amorphous SiO2 between Mo(110) electrodes with 1.8 more O per nm², O atom (bonded to 1 Si at 1.57 Å and 1 La at 2.24 Å with an angle of 120°; bonded to the added La; 3.5 Å into the amorphous SiO2 from the electrode's outer plane) at La on Si's site (3.9 Å into the amorphous SiO2 from the electrode's outer plane) in a stack by PBEsol ΔSCF on r2SCAN geometries (remark: atoms' shifts narrowly missed their lab check; one small model of the interface; the stack has a lower, rebuilt form; includes a wider rearrangement of the stack; atoms move off their sites) → defect-induced shift in the O 1s binding energy of the same atom -2.33 eV, contribution of initial-state effects to the oxygen 1s XPS shift compared with the same atom without the defect -1.77 eV, screening part of the defect-induced O 1s core-level shift (same atom, with vs. without the defect) -0.56 eV
solid Pb(C9H10NS2)2 (C9H10NS2 has SMILES CN(Cc1ccccc1)C(=S)[S-]), molecular crystal, space group P2/c, 2 formula units per primitive cell by r2SCAN-D4//rev-vdW-DF2 (remark: the same calculation in rev-vdW-DF2 missed its lab check on differences between like compounds; melting and decomposition are ignored; this method overstates metal-organics' vapor pressures, on average over tenfold) → log10 of the 25 °C saturation vapor pressure in Pa -13.8, log10 of the 275 °C saturation vapor pressure in Pa 1.3, log10 of the 325 °C saturation vapor pressure in Pa 2.8, log10 of the 375 °C saturation vapor pressure in Pa 4.1, sublimation temperature at 1 Torr vapor pressure 573 K
Cr at the Σ3 (112)[1-10] symmetric tilt grain boundary in fcc Rh, substituting for Rh 0.5 Å from the boundary plane, one solute atom per 0.71 nm² by r²SCAN (remark: this method missed its lab check) → solute segregation energy, referenced to a substitutional site in bulk Rh (negative values favour segregation) 0.13 eV
reaction in which the F⁻ anion, accompanied by the NH₄⁺ cation, splits the Si–C bond of Si(OH)F₂–CH₃ (a cluster model of a low-dielectric-constant organosilicate) in water, 3 further explicit waters, etchant at 1 mol/L, its parts already together, an alternative to the lowest path found, associative path by PBE0-D3(BJ)/SMD//B3LYP-D4 (remark: this method missed its lab check) → overall free-energy barrier ΔG‡ (25 °C, largest climb from the reactants or any earlier minimum) 153.9 kJ/mol
reaction Si2H6* → 2 SiH3* on Ni-terminated δ-Ni2Si(100) (axes b < a < c) precovered with 13.4 Si per nm², 1.05 nm² cell by r2SCAN+rVV10//rev-vdW-DF2 (remark: not checked against measurements; the surface itself rearranges) → reaction energy relative to isolated adsorbed species, without coadsorbate interactions -2.00 eV
the reaction SiHCl3* → SiCl3* + H* on Si-terminated C54-TiSi2(111) precovered with 1.7 C6H6 per nm², 1.82 nm² cell by harmonic transition-state theory on RPBE//rev-vdW-DF2 (remark: an adsorbed state may be short-lived; no saddle, as the path falls straight to the products; may be too fast, as any rise to the separated fragments isn't counted; the reactant is unbound in this method, so this means little) → log10 of the forward rate constant in s⁻¹ at 200 °C 10.0, log10 of the forward rate constant in s⁻¹ at 300 °C 10.4, log10 of the forward rate constant in s⁻¹ at 400 °C 10.6
unpassivated germanium (100) in the p(2×2) tilted-dimer structure, surface Ge atom (bonded to 3 Ge, and to Al of the adsorbate; 0.3 Å below the adsorbate-free surface's top heavy atom) beside intact adsorbed AlMe2Cl, coverage 0.78 per nm² by HSE06 ΔSCF on r2SCAN+rVV10 geometries (remark: its lab check passed, but had no case like this; a 3p hole stands in for the 3d one; at best metastable, as a reacted form is lower) → EB(Ge 3d5/2) (adsorbate-free surface E_vac = 0, calibrated to one experimental line) 33.57 eV, Ge 3d5/2 chemical shift referenced to the substrate's own Ge 3d5/2 line -0.25 eV
BaTiO₃ (100) surface (No. 99), tetragonal perovskite structure, 15.9 Å slab, relaxed in the 1×1 cell, cut between atomic planes 1.99 Å apart, with Ti and O outermost on one side and Ba and O on the other, on the side cut with Ti and O outermost, for the Ba atom 1.91 Å below the outermost atom by r²SCAN (remark: in r2SCAN the structure is unstable, or nearly so, even before it's strained; may depend on the slab's thickness) → outward displacement from the ideal bulk position 0.10 Å, displacement parallel to the surface from the ideal bulk site 0.02 Å, q_Bader 1.57 e, closest Ba-O contact 2.701 Å